NbMoO₄ in P2₁, monoclinic by r2SCAN+rVV10 -> cell volume per atom 11.3 Å³ per atom
Rh2Sn3S3 in R-3 by r2SCAN+rVV10 -> cell volume per atom 20.6 Å³ per atom